AlNi₇Ge₂ (#139), +1.5% (001) biaxial strain by PBEsol => calculated band gap 0.0 eV
C₁₆H₄F₆P₂Te₂ (#2) by HSE06+D3 => electron effective mass 4.63 electron masses
Cd4SSe3 (Pmm2) by HSE06 => formation energy -0.8 eV per atom
KMnVF6 (P312), -2% biaxial strain in the (0001) plane by CHGNet 0.3.0 (machine-learned potential) => volume 17 Å³ per atom
C₄H₈N₂O₃ (#4), under 2 GPa pressure by HSE06+BSE => binding energy of the lowest direct exciton 2.735 eV, energy of the lowest bright exciton 5.232 eV, refractive index at 589 nm with excitons 1.746
Hf4CoNi3Si4 (Pmm2) by PBEsol => lowest optical phonon at the zone centre (negative if imaginary) 21.44 cm⁻¹
GaBN2 (P-4m2), -1% uniaxial strain along [110] by SCAN+rVV10 => calculated band gap 3.4 eV
niobium(III) nitride (NbN) (#63) by RPA@r²SCAN => formation energy -1.0 eV per atom; vs observed: NbN (phase not stated): formation enthalpy -56.2 kcal/mol (298 K)
LuS₂ (#12) by r²SCAN+D3(BJ) => formation energy -2.0 eV per atom
MgVRh2 (Fm-3m) by PBEsol => magnetic moment 0.1 μB per atom
Mn₂Rb₄O₅ (#15) by PBE+U => largest spin moment on one atom 3.900 μB
VHf₆Sb₂ (#189), under 1.5 GPa pressure by r2SCAN => volume 21 Å³ per atom
VTaSi₂As₂ (#99), +2.4% (110) biaxial strain by PET-OMAD-S (machine-learned potential) => volume 16 Å³ per atom
In3GaBAs5 (R3m) by PBEsol => density of states within about 0.2 eV of the Fermi level 0.056 states/eV per atom
Ni₃IrCa₂P₄ (#115) by BEEF-vdW (remark: doubtful: it includes the strain energy of another functional's geometry) => formation energy -0.8 eV per atom
Lu₂SSe₂ (#5) by PBEsol+D3(BJ) => electron effective mass 0.35 electron masses
Au2HfSe3 (C2/m) by HSE06 => volume 24 Å³ per atom
bismuth diselenide (BiSe₂) (#12), -0.75% (001) biaxial strain by HSE06+D3(BJ) => calculated smallest direct gap 1.345 eV
Al₄NiCoAg₂ (#99) by PBEsol => formation energy -0.4 eV per atom
C₂HCl₅ (#62), under 2 GPa pressure by HSE06+D3 => lattice constant a 10.23 Å, lattice constant b 10.16 Å, lattice constant c 5.881 Å, density 2.198 g/cm³, mean distance to the nearest neighbour 1.558 Å, shortest distance from C to its first shell of neighbours 1.089 Å
ZnIr₃V₂ (#123), under 3 GPa pressure by r2SCAN => volume 14 Å³ per atom
Ag₄V (#12) by HSE12s => magnetic moment 0.0 μB per atom
Ni2In5 (C2/m) by HSE06 => volume 21 Å³ per atom
C₂₆H₂₆S₂ (#2), under 2 GPa pressure by DD-r²SCANH => calculated smallest direct gap 3.749 eV